At the transition-state theory on r2SCAN+rVV10 level, bis(cyclopentadienyl)ruthenium adsorbed on bare amorphous HfO2 surface (in-plane cell area 1.19 nm²) (remark: one patch of a glass that a learned potential made) shows an Arrhenius activation energy for molecular desorption (250 °C) of 1.10 eV, a log10(A_des / s⁻¹) for molecular desorption at 250 °C of 16.7, a log10 k_des (k_des in s⁻¹) for desorption of the intact molecule at 150 °C of 3.6, a log10 k_des (k_des in s⁻¹) for desorption of the intact molecule at 250 °C of 6.1, a log10 k_des (k_des in s⁻¹) for desorption of the intact molecule at 350 °C of 7.8 and a log10 k_des (k_des in s⁻¹) for desorption of the intact molecule at 450 °C of 9.0. According to r2SCAN+rVV10, a full inhibitor layer of aniline (bound by aniline → C6H6N* + ½ H2) on Ru (10-10), bare (supercell area 0.92 nm², surface density 3.3 molecules per nm²) (remark: this form may be reached only by further steps) has a mean d_N-Ru at the adsorbate-surface interface of 2.07 Å, a mean d_C-Ru at the adsorbate-surface interface of 2.23 Å, an average Bader charge on each molecule's largest adsorbed fragment of -0.72 e and a difference in cell dipole moment, inhibited minus uninhibited surface (positive if its positive end points outward) of 0.71 e Å. At the transition-state theory on rev-vdW-DF2//r2SCAN+rVV10 level, the reaction [C6H6N]* + Ta(NtBu)(NMe2)3 → NMe2* + [C6H6N]Ta(NtBu)(NMe2)2 (Ta(NtBu)(NMe2)3 = (tert-butylimido)tris(dimethylamido)tantalum) at a full inhibitor layer of aniline (bound by aniline → C6H6N* + ½ H2; 5.4 per nm²) on Cu (111), bare (lateral cell area 1.48 nm², under 10 Pa of gas) (remark: not checked against measurements; a surface atom is drawn up, over an unknown barrier; with estimated vibrations) shows a kB T² d ln k_des/dT for the gaseous product at 250 °C of 1.24 eV and a log10 k in s⁻¹ for the product desorption step at 250 °C of 8.1. According to HSE06-D3(BJ)//r2SCAN+rVV10, the reaction Si-H* + Hf(NMe2)4 → Si-NMe2* + HfH(NMe2)3 (Hf(NMe2)4 = tetrakis(dimethylamido)hafnium) on H-terminated Si0.5Ge0.5(100)-(2×1) (one H per dimer atom) (in-plane cell area 1.22 nm²) (remark: not checked against measurements; one random arrangement of the alloy) has a reaction energy from the separated reactants to the adsorbed products of -0.27 eV and a byproduct desorption energy, E_des of 0.59 eV. At the r2SCAN+rVV10 level, the reaction MoCl5 → MoCl4* + Cl* at a full inhibitor layer of FC6H4NH2 (bound by FC6H4NH2 → C6H5NF* + ½ H2; 2.6 per nm²) on Mo (110), bare (in-plane cell area 1.54 nm²) (remark: not checked against measurements; other bonds change too; the inhibitors move aside, over an unknown barrier) shows a reaction energy from the separated reactants to the adsorbed products of -3.08 eV. At the r2SCAN+rVV10 level, H2 adsorbed on a full inhibitor layer of benzenethiol (bound by PhSH → C6H5S* + ½ H2; 2.8 per nm²) on bare TiN(100) surface (in-plane cell area 1.78 nm²) (remark: this method missed its lab check on layers' densities and losses) shows a ΔE_ads for the molecularly adsorbed state (negative = stable) of -0.19 eV. At the transition-state theory on rev-vdW-DF2//r2SCAN+rVV10 level, the reaction HfCl4 → HfCl3* + Cl* at a full inhibitor layer of (dimethylamino)dimethyl(3,3,3-trifluoropropyl)silane (bound by SiMe2(C2H4CF3)(NMe2) → SiC6H13NF3* + CH3*; 1.3 per nm²) on W (110), bare (lateral cell area 1.48 nm², under 10 Pa of gas) (remark: not checked against measurements; the inhibitors move aside, over an unknown barrier; the product can fall back, so it assumes a further step that takes 1 s; with estimated vibrations) shows a log₁₀ of the net reaction rate per surface site (s⁻¹) at 150 °C, side reactions ignored of 0.2, a log₁₀ of the net reaction rate per surface site (s⁻¹) at 250 °C, side reactions ignored of 0.1 and a log₁₀ of the net reaction rate per surface site (s⁻¹) at 350 °C, side reactions ignored of -1.7. According to transition-state theory on optB88-vdW//r2SCAN+rVV10, the reaction C5H14NSi* → CH2* + C4H12NSi* at a full inhibitor layer of (dimethylamino)trimethylsilane (bound by SiMe3(NMe2) → SiC5H14N* + ½ H2; 1.8 per nm²) on Pt (111), bare (in-plane cell area 1.67 nm²) (remark: r2SCAN+rVV10 missed its lab check on layers' densities and losses; with estimated vibrations) has an Ea(forward, 250 °C) in the Arrhenius rate law of 0.78 eV, a log10 of the forward rate constant in s⁻¹ at 250 °C of 5.4 and a log10 of the forward rate per site in s⁻¹ at 250 °C, ignoring the reverse reaction of 5.4. According to transition-state theory on rev-vdW-DF2//r2SCAN+rVV10, the reaction O-H* + Si(NCO)4 → O-Si(NCO)3* + HNCO at a full inhibitor layer of (dimethylamino)trimethylsilane (bound by SiMe3(NMe2) + H* → SiC3H9* + C2H7N; 2.8 per nm²) on amorphous SiO2 film surface with an areal OH density of 4.1/nm² (lateral cell area 1.45 nm², under 10 Pa of gas) (remark: not checked against measurements; one patch of a glass that a learned potential made; the slab has a lower form; with estimated vibrations) has a log10 of the surface reaction rate constant relative to the adsorbed state, k in s⁻¹, T = 250 °C of -14.1. At the r2SCAN+rVV10 level, the reaction MoF6 → MoF5* + F* on GaN(0001) with every outermost Ga atom capped, 75% by OH and 25% by H2O (in-plane cell area 1.05 nm²) (remark: not checked against measurements; other bonds change too; the polar slab has an unscreened field; the slab has a lower form) shows an annealed-surface reaction energy, separated reactants to adsorbed products of -1.96 eV. According to transition-state theory on HSE06-D3(BJ)//r2SCAN+rVV10, the reaction C8H11O2Si* + H2 → C8H12O2Si + H* at a full inhibitor layer of trimethoxy(phenyl)silane (bound by SiPh(OMe)3 + H* → SiC8H11O2* + CH4O; 1.8 per nm²) on amorphous Al2O3 film surface with an areal OH density of 7.2/nm² (lateral cell area 1.11 nm², under 10 Pa of gas) (remark: r2SCAN+rVV10 missed its lab check on layers' densities and losses; a higher saddle may lie on the way; one patch of a glass that a learned potential made; the slab has a lower form) has an Arrhenius activation energy referenced to the adsorbed state at 250 °C of 1.95 eV, a log10 of the surface reaction rate constant relative to the adsorbed state, k in s⁻¹, T = 250 °C of -8.3 and a log10 of the fraction of impinging molecules that react at 250 °C of -21.8. At the optB88-vdW//r2SCAN+rVV10 level, MoO2Cl2 adsorbed on a full inhibitor layer of butylphosphonic acid (bound by BuPO3H2 + OH* → PC4H10O3* + H2O; 1.4 per nm²) on native oxide of tungsten, modeled as amorphous WO3 with 4.1 OH per nm² (in-plane cell area 1.46 nm²) (remark: not checked against measurements; includes a rearrangement of the surface; one patch of a glass that a learned potential made) shows a ΔE_ads for the molecularly adsorbed state (negative = stable) of -0.83 eV.